Computed values

OFR2 predicts that a neutral Zr antisite on the Pd site (Zr_Pd) in zirconium palladium antimonide ZrPdSb (space group Pnma) (24-atom supercell, referenced to the pure elements) (remark: doubtful: it includes the strain energy of another functional's geometry) has a formation energy of 1.03 eV. r2SCAN+D3(BJ) gives the (001) surface plane of rubidium sodium magnesium oxide RbNaMgO2 (space group C2/c) (9.3 Å thick layer) an electron affinity of 1.46 eV. optPBE-vdW predicts that VCs2OF5(100) surface (space group I4mm) (12.4 Å thick layer) has an ionization potential of 7.73 eV. rVV10 gives a 2D slab of ZrSeTe (space group P21/m) (thickness of 2 layers) a density of states within about 0.2 eV of the Fermi level of 0.176 states/eV per atom. DFT-LDA gives the (100) surface plane of manganese iron hafnium silicide MnFeHfSi2 (space group I-4m2) (7.4 Å thick layer) a work function of 4.77 eV. HSEsol predicts that a neutral N interstitial in HfCo2NiSi5 (space group P3m1) (36-atom cell) has a density of states within about 0.4 eV of the Fermi level of 0.288 states/eV per atom. MS0 gives Sn substituting for Nb in KNbO3 (space group Amm2) (1 in 8) (remark: doubtful: it includes the strain energy of another functional's geometry) a substitution energy of 6.14 eV. HISS gives N replacing P (N_P) in a sheet of P2WO8 (site fraction 1/6) (remark: doubtful) an ionization potential of 11.84 eV. HSE06 hybrid DFT predicts that a neutral W vacancy defect (Vac_W) (next to 4 Ta, 3 Ti and 1 W) in TiTaW2 intermetallic (space group P-3m1) (36-atom supercell, referenced to the pure elements) (remark: doubtful: it includes the strain energy of another functional's geometry) has a formation energy of 2.99 eV. HSE06 hybrid DFT predicts that ordered CoGe0.2Si0.8(110) surface (space group P4/m) (13.6 Å thick layer) has a density of states within about 0.2 eV of the Fermi level of 0.197 states/eV per atom. HSE06 hybrid DFT gives the (110) surface of HfRu2Ge (space group Fm-3m) (8.8 Å film) a work function of 4.09 eV. rVV10+SOC predicts that YSc2Ti3Pt3 intermetallic (space group Amm2) has a formation energy of -0.80 eV per atom. EAM (force field) gives the (100) surface plane of Mg4AgCu intermetallic (space group I422) (13.0 Å thick layer) a surface energy of 0.57 J/m². DFT (PBEsol) gives the (11-20) surface plane of francium rhodium fluoride FrRhF6 (space group R-3) (12.0 Å thick layer) a surface energy of 0.07 J/m². HISS gives the (11-20) surface of CsLaTe2 (space group R3m) (11.7 Å film) (remark: doubtful: it includes the strain energy of another functional's geometry) a surface energy of 0.42 J/m². SG4 predicts that the (110) surface plane of Mg2NbPd3 intermetallic (space group P4/mmm) (6.2 Å thick layer) has a work function of 4.03 eV. DFT (PBEsol) predicts that a neutral Pt vacancy defect (Vac_Pt) in PtAu2 intermetallic (space group I4/mmm) (supercell size: 27 atoms, chemical potential limit: Au-rich) has a formation energy of 0.85 eV. SOGGA predicts that PbClBr(110) surface (space group Pnma) (7.8 Å thick layer) has an ionization potential of 6.67 eV. DFT (PBEsol) gives S replacing Se (S_Se) in Cd2MgSeTe2 (space group C2) (site fraction 1/4) a lattice constant a of 7.468 Å, a lattice constant b of 4.451 Å, a lattice constant c of 10.09 Å, a mean distance from the doped site to its 4 nearest neighbours of 2.592 Å and a change in volume per atom of -0.926 %. HSE06 hybrid DFT predicts that the (100) surface plane of calcium zirconium oxide Ca2Zr3O8 (space group C2/m) (5.2 Å thick layer) has a calculated band gap of 4.49 eV. PBEsol+SOC gives a film with its surfaces parallel to the (110) planes of Sr2Ir intermetallic (with a thickness of about 8 Å) a density of states within about 0.2 eV of the Fermi level of 0.891 states/eV per atom. HSE06 hybrid DFT gives Au replacing Al (Au_Al) in titanium aluminum carbide 312 MAX phase (x_Au = 12.5%) a density of states within about 0.4 eV of the Fermi level of 0.253 states/eV per atom. MACE-MPA-0 (machine-learned potential) predicts that the magnesium lead tin sulfide Mg2Pb2SnS5 (space group R-3m) has a lowest optical phonon at the zone centre (negative if imaginary) of 32.46 cm⁻¹. r2SCAN meta-GGA predicts that Pb replacing Al (Pb_Al) in 211 MAX phase AlNb2C (site fraction 1/8) has a lattice constant a of 3.122 Å, a lattice constant c of 14.01 Å, a mean distance from the doped site to its 12 nearest neighbours of 3.030 Å and a change in volume per atom of 1.517 %. HISS gives a sheet of In3Se4 a density of states within about 0.4 eV of the Fermi level of 0.146 states/eV per atom. r2SCAN meta-GGA predicts that the (110) surface of Y4CN (space group Imma) (7.5 Å film) has a work function of 2.54 eV. r2SCAN meta-GGA gives Cu2SrSiS4 (space group I-42m) a volume of 19.7 Å³ per atom. DFT (PBEsol) gives a neutral Ta vacancy defect (Vac_Ta) (next to 13 Ta and 1 Ti) in Ti2Ta5 intermetallic (space group I4/mmm) (supercell size: 35 atoms, chemical potential limit: Ta-rich) a formation energy of 2.74 eV. HSE06 hybrid DFT predicts that a neutral Al vacancy defect (Vac_Al) (site 4 of 5) in Al5InN5As (space group P3m1) (36-atom supercell, referenced to the pure elements) (remark: doubtful: it includes the strain energy of another functional's geometry) has a formation energy of 3.68 eV. BEEF-vdW gives a film with its surfaces parallel to the (110) planes of PdNi2Zn3 intermetallic (about 8 Å thick, with platinum in place of the outermost nickel) (remark: doubtful) a density of states within about 0.2 eV of the Fermi level of 0.527 states/eV per atom. PBEsol0 gives ReMg7P4N12 (space group P1) (intermediate pair) a calculated widest gap near the Fermi level of 2.751 eV and a calculated gap between filled and empty levels of 2.751 eV. HSEsol predicts that the (101) surface of rutile SnO2 (space group P42/mnm) (10.7 Å film) has an ionization potential of 8.36 eV. When SnO2 (P42/mnm) is measured, the ionisation energy is 7.9 eV.